orthorhombic ZrTiNiSi₃ (010) (Amm2), film thickness 7.4 Å by PBEsol → surface energy per unit area 1.79 J m⁻²
B4 MgO (10-10), film thickness 17.2 Å by PBEsol → surface energy per unit area 1.41 J m⁻²; vs measured: MgO (Fm-3m): mean surface energy 1 J/m² (298 K, in vacuum)
hexagonal InGaSSe (P6₃mc), two-dimensional (2D) nanosheet, 4 monolayers by PBE+D3(BJ) (remark: doubtful) → IP 5.66 eV
TiPdSi2 (P21/m), (010) surface, 7.0 Å film by vdW-DF-cx → theoretical band gap 0.00 eV
monoclinic InGaO₃ (100), film thickness 6.4 Å by PBEsol → theoretical minimum direct energy gap 2.013 eV; vs measured: bulk InGaO3 (β-Ga2O3 type, C2/m): band gap 3.3 eV (approximate)
orthorhombic FeNi₂Zn (110) (Pmmm), film thickness 8.1 Å by PBE (remark: doubtful: it includes the strain energy of another functional's geometry) → surface energy per unit area 2.02 J m⁻²
monoclinic AlB₃N₂P₂ (Cm), two-dimensional (2D) nanosheet, thickness 1 layer by PBE+D3(BJ) → mean nearest-neighbour (NN) spacing 1.615 Å, vertical height h between the lowest and highest atoms 3.396 Å, a-axis length 3.050 Å, cell length b 5.226 Å
orthorhombic In₃GaAs₄ (Amm2), neutral Va_As center (next to 1 Ga and 3 In), 32 atoms per supercell by PBE (remark: doubtful) → total magnetic moment per cell 0.256 μ_B, maximum local spin moment 0.026 μ_B
K3Sb (P63/mmc), (0001) surface, 21.4 Å film by HSE06@PBE → CBM depth below vacuum 1.74 eV; vs measured: K3Sb (hexagonal, P63/mmc): electron affinity 1.6 eV (n-type)
cubic ScAl₃N₄ (Pm-3m), neutral Va_N center (next to 4 Al and 2 Sc), 32 atoms per supercell by PBE → average outward movement of the atoms coordinating the defect site 0.015 Å, largest host-atom relaxation distance 0.182 Å
cubic V₆SiAs (Pm-3), Ge_As center, 1-in-4 replacement by PBE (remark: doubtful) → electronic density of states near the Fermi level (within about 0.4 eV) 0.988 states/eV per atom
trigonal Mn₃Co₃SO₅ (P31m) by PBEsol (remark: not the ground state) → ρ 6.039 g/cm3, mean nearest-neighbour (NN) spacing 1.987 Å, a-axis length 5.360 Å, lattice constant c 5.015 Å, average distance from S to its 6 nearest neighbors 2.283 Å, average distance from O to its 6 nearest neighbors 2.184 Å